{"compound": "La₃Pd", "space_group": "Cmcm, no. 63", "system": "neutral point defect Va(Pd), 24-atom host supercell, Pd-rich regime", "method": "PET-MAD-S 1.6 (machine-learned potential)", "formation energy [eV]": 2.0}